Computed values

Sc4Ag2CuAl (space group R-3m)
functional: hybrid DFT (HSE06)
remark: doubtful: differences from other cells or methods may come from unequal k-meshes, smearings or other settings
shear modulus (Hill average): 41.42 GPa
Young's modulus (Hill average): 106.9 GPa
elastic constant C11: 150.1 GPa
elastic constant C12: 61.55 GPa
elastic constant C13: 43.68 GPa
elastic constant C33: 164.7 GPa

RbCaSbBr6 (space group P-31c)
functional: PET-OMat-S (machine-learned potential)
shear modulus (Hill average): 4.12 GPa
Young's modulus (Hill average): 10.89 GPa
highest zone-centre vibration of the computed cell: 219.3 cm⁻¹
energy relative to the P312 order: -0.129 meV/atom
Poisson's ratio (Hill average): 0.322
longitudinal speed of sound in a polycrystal: 2.195 km/s

CdCu₄Sc (space group F4̄3m, #216)
functional: MACE-MPA-0 (machine-learned potential)
shear modulus (Hill average): 49.36 GPa
Young's modulus (Hill average): 128.6 GPa
elastic constant C11: 161.0 GPa
elastic constant C12: 82.53 GPa
elastic constant C44: 57.54 GPa
Poisson's ratio (Hill average): 0.303

Pd9NiAg2 (space group P4/mmm)
functional: PET-OMat-S (machine-learned potential)
shear modulus (Hill average): 44.81 GPa
Young's modulus (Hill average): 122.3 GPa
elastic constant C11: 179.2 GPa
elastic constant C12: 136.9 GPa
elastic constant C13: 136.1 GPa
elastic constant C33: 184.4 GPa

Au₃Ir (space group Pm3̄m, #221)
functional: PET-OMat-S (machine-learned potential)
shear modulus (Hill average): 30.38 GPa
Young's modulus (Hill average): 86.24 GPa
elastic constant C11: 195.1 GPa
elastic constant C12: 169.0 GPa
elastic constant C44: 52.93 GPa
Poisson's ratio (Hill average): 0.419

Sn₂Ni₅ (space group P4/mmm, #123), on the lattice of Pt5Sn2
functional: MACE-MPA-0 (machine-learned potential)
shear modulus (Hill average): 16.98 GPa
Young's modulus (Hill average): 39.92 GPa
elastic constant C11: 40.18 GPa
elastic constant C12: 1.15 GPa
elastic constant C13: 14.76 GPa
elastic constant C33: 49.02 GPa

Mg₄CdS₂Se₃ (space group I4̄m2, #119)
functional: DFT (PBEsol)
shear modulus (Hill average): 16.05 GPa
Young's modulus (Hill average): 43.71 GPa
elastic constant C11: 80.25 GPa
elastic constant C12: 33.08 GPa
elastic constant C13: 46.84 GPa

HgBr₃ (space group C2, #5)
functional: PET-OMat-S (machine-learned potential)
shear modulus (Hill average): 1.43 GPa
Young's modulus (Hill average): 3.56 GPa
Poisson's ratio (Hill average): 0.244
longitudinal speed of sound in a polycrystal: 1.009 km/s
transverse speed of sound in a polycrystal: 0.587 km/s
elastic Debye temperature: 54.90 K